Simulation summary

B3LYP-D4/C-PCM predicts that TS2 of ClO⁻-mediated oxidation of the Ge-Si bond in the GeH₂(OH)-SiH₃ cluster (SiGe model) in aqueous solution (3 further explicit waters, etchant at 1 mol/L, multistep oxidation; at this point: Si-O forms, Ge-Si breaks and O-Cl breaks) has a length of the Ge–Si bond to the leaving group of 2.382 Å and an imaginary-mode frequency ν_i (magnitude) of 64 cm⁻¹.